## PbFCl-type SrFCl
vdW-DF-C09 results
computed smallest direct gap: 6.215 eV